First-principles data

Task: estimate the hybrid DFT (HSE06) result for a La–Y defect pair (La_Zr–Y_Zr) in zircon (ZrSiO4) (charge 0, spin 1, about C1 symmetry, nucleus: Si with 4 O at 1.60 to 1.62 Å, 6.5 Å from the atom with the most spin) (remark: the defect's images may have set the spin's place; the isotropic part lacks core polarization).
Answer: smallest-magnitude principal value of the ²⁹Si hyperfine tensor 15.4 MHz, intermediate-magnitude principal value of the ²⁹Si hyperfine tensor 15.7 MHz and ²⁹Si A-tensor eigenvalue of greatest magnitude 16.0 MHz

Q: What does HSE06-D3(BJ)//r2SCAN+rVV10 give for the ligand transfer F* + SnCl4 → Cl* + SnFCl3, which hands Cl to a top Mg atom (originally bonded to 5 F) on MgF2(110) (1.58 nm² cell) (remark: r2SCAN+rVV10 missed its lab check on barriers; a higher saddle may lie on the way; a lower path may exist; the saddle may be that of another motion)?
A: The reaction barrier with respect to the adsorbed reactant is 0.65 eV, the ΔETS (relative to the separated reactants) is -0.64 eV and the reverse reaction barrier with the products still adsorbed is 0.25 eV.

Task: estimate the r2SCAN + Kubo-Greenwood on PBEsol geometries result for chemical (antisite) disorder in tetragonal iron disilicide in P4/mmm (S = 0.74 on a scale from 0 (random) to 1 (ordered), ferromagnetic start, no lattice vibrations, directional average) (remark: not checked against measurements; the true value may be far higher, owing to localization; the host has few or slow carriers, so it may be off severalfold; not fully relaxed; this functional tends to overestimate metals' moments).
Answer: residual resistivity ρ_↑ of the spin channel parallel to the initial magnetic moments 590 μΩ cm and spin-down residual resistivity (spin antiparallel to the initial moments) 1100 μΩ cm

Task: estimate the DFT (r2SCAN) result for tetragonal (P42/nmc) Hf0.5Zr0.5O2 with La on 3.12% of the cation sites and P on 3.12% of the cation sites (stress-free, one quasi-random Hf15Zr15LaPO64 cell) (remark: the same calculation in r2SCAN+rVV10 missed its lab check; the tetragonal cell is distorted, and is tetragonal only on average; linear only in small fields).
Answer: mean static dielectric constant at fixed strain 43.1, lowest eigenvalue of the clamped static dielectric tensor 22.0, intermediate principal static dielectric constant at constant strain 51.6 and greatest principal value of the static relative permittivity tensor at zero strain change 55.8